Q: What does the Bethe-Salpeter equation for an X-ray absorption spectrum (on r²SCAN's bands) give for YBi2O4Br (space group P4/mmm, no. 123)?
A: The cross-section at the first peak of the O K edge by the Bethe-Salpeter equation is 2.12 Mb.

Task: estimate the the Bethe-Salpeter equation for an X-ray absorption spectrum (on r²SCAN's bands) result for K4Na2TeO6 (space group P21/c) (remark: at one of O's 3 sites).
Answer: cross-section at the first peak of the O K edge by the Bethe-Salpeter equation 1.67 Mb

Task: estimate the the Bethe-Salpeter equation for an X-ray absorption spectrum (on r²SCAN's bands) result for Hf3SnO8 (space group P2) (remark: at one of O's 4 sites).
Answer: cross-section at the first peak of the O K edge by the Bethe-Salpeter equation 1.90 Mb

Q: What does the Bethe-Salpeter equation for an X-ray absorption spectrum (on r²SCAN's bands) give for Ba3SrCa2W2O12 (space group P1) (remark: at one of O's 12 sites)?
A: The cross-section at the first peak of the O K edge by the Bethe-Salpeter equation is 1.64 Mb.

Task: estimate the the Bethe-Salpeter equation for an X-ray absorption spectrum (on r²SCAN's bands) result for bismuth orthoborate (BiBO3) (space group P2_1/c, no. 14) (element: O, site: O3) (remark: at one of O's 3 sites).
Answer: cross-section at the first peak of the O K edge by the Bethe-Salpeter equation 1.61 Mb

Q: What does the Bethe-Salpeter equation for an X-ray absorption spectrum (on r²SCAN's bands) give for Li3AuO3 (space group P4_2/mnm, no. 136) (remark: at one of O's 2 sites)?
A: The cross-section at the first peak of the O K edge by the Bethe-Salpeter equation is 2.26 Mb.

Task: estimate the the Bethe-Salpeter equation for an X-ray absorption spectrum (on r²SCAN's bands) result for AgTaWO6 (space group Ima2, no. 46) (remark: at one of O's 4 sites).
Answer: cross-section at the first peak of the O K edge by the Bethe-Salpeter equation 1.78 Mb

Q: What does the Bethe-Salpeter equation for an X-ray absorption spectrum (on r²SCAN's bands) give for geikielite (MgTiO3) (space group R-3)?
A: The cross-section at the first peak of the O K edge by the Bethe-Salpeter equation is 1.57 Mb.

Task: estimate the the Bethe-Salpeter equation for an X-ray absorption spectrum (on r²SCAN's bands) result for GaSiO3 (space group C2/c) (remark: at one of O's 3 sites).
Answer: cross-section at the first peak of the O K edge by the Bethe-Salpeter equation 2.04 Mb

Q: What does the Bethe-Salpeter equation for an X-ray absorption spectrum (on r²SCAN's bands) give for Ag10Si4O13 (space group P-1, no. 2) (remark: at one of O's 13 sites)?
A: The cross-section at the first peak of the O K edge by the Bethe-Salpeter equation is 0.84 Mb.

Q: What does the Bethe-Salpeter equation for an X-ray absorption spectrum (on r²SCAN's bands) give for CO2-III (space group Cmce)?
A: The cross-section at the first peak of the O K edge by the Bethe-Salpeter equation is 6.18 Mb.

Task: estimate the the Bethe-Salpeter equation for an X-ray absorption spectrum (on r²SCAN's bands) result for Tl2Ti2O5 (space group C2/m) (element: O, site: O3) (remark: at one of O's 3 sites).
Answer: cross-section at the first peak of the O K edge by the Bethe-Salpeter equation 2.05 Mb